Calculated properties

Within RPBE, an ordered alloy with Ru on 1 of 16 W sites in W (Im-3m) (neutral W15Ru cell of symmetry Pm-3m, in tension along [100], other stresses relaxed) is found to have a true stress in tension at 15% strain of 23.0 GPa.